Simulation summary

compound & symmetry & theory & first-step F$_{2}$ uptake by mass [%] \\
\hline
Al$_{4}$W & Cm & r²SCAN & 19.5 \\